{"compound": "WMoTe₂S₂", "space_group": "P-6m2", "method": "r2SCAN+rVV10", "electronic density of states N(E_F) with SO coupling [per eV per atom]": 0.07}